DFT results

crystal	symmetry	theory	total magnetic moment per atom [μB/atom]
ordered ZnTe₀.₈Se₀.₂	C2, #5	r2SCAN	0.00
In₂KPt₂	I4/mmm, #139	r2SCAN+rVV10	0.00
Ir₂Pt₅Sn₇Ta₆	P1, #1	r2SCAN	0.00
Cr₂F₈Sn	P-1, #2	r2SCAN	0.00
Si₄V	C222, #21	r2SCAN	0.00
O₆RbScZr₂	P-31m, #162	r2SCAN	0.00
Ba5Ge2N6	C2/c	r2SCAN+rVV10	0.00
MgO₆Zn₅	P31m, #157	HSE06	0.00
InNaNb₈	P4mm, #99	r2SCAN+rVV10	0.00
AsNbO₅	Pna2₁, #33	r2SCAN	0.00
Pd₂SbSr₂	Immm, #71	r2SCAN	0.00
Ni₁₃O₁₄Ru	R-3, #148	r2SCAN+U	0.07
Cd₄Ni	Im-3m, #229	r2SCAN	0.00
La2Te3O12	C2/c	HSE06	0.00
Ge₇LuTe₂	P-3m1, #164	r2SCAN	0.00
PbSn3O8	P-421m	r2SCAN	0.00